Within PBE, a nanosheet of SSeW (at an in-plane biaxial strain of -1%) (remark: doubtful) is found to have an E$_{vac}$ − E$_{CBM}$ of 3.25 eV.
Within rev-vdW-DF2, a nanosheet of SeTeW (P6$_{3}$mc, No. 186) (1L) (remark: doubtful) is found to have an E$_{vac}$ − E$_{CBM}$ of 4.09 eV.
The (100) surface of K5Cl3Br2 (Immm) (9.0 Å film) was studied in PBEsol, where its E$_{vac}$ − E$_{CBM}$ equals 1.55 eV.
Within PBE, Al$_{2}$As$_{2}$In$_{3}$Sb$_{3}$(11$\bar{2}$0) surface (R3m, No. 160) (thickness t = 8.9 Å) is found to have an E$_{vac}$ − E$_{CBM}$ of 3.88 eV.
Measurements on CdTe (cubic, F-43m) find an electron affinity of 4.4 eV. hexagonal cadmium(II) telluride(11$\bar{2}$0) surface (thickness t = 4.7 Å) was studied in PBEsol, where its E$_{vac}$ − E$_{CBM}$ equals 3.44 eV.
ordered Hf$_{0.5}$Ti$_{0.5}$O$_{2}$(010) surface (P2$_{1}$2$_{1}$2, No. 18) (thickness t = 7.6 Å) was studied in PBEsol, where its E$_{vac}$ − E$_{CBM}$ equals 3.90 eV.
Al$_{3}$As$_{2}$Sb(100) surface (Imm2, No. 44) (thickness t = 8.3 Å) was studied in PBEsol+D3(BJ), where its E$_{vac}$ − E$_{CBM}$ equals 4.11 eV.
A nanosheet of ordered Mg$_{0.5}$Cd$_{0.5}$I$_{2}$ was studied in LDA, where its E$_{vac}$ − E$_{CBM}$ equals 4.00 eV.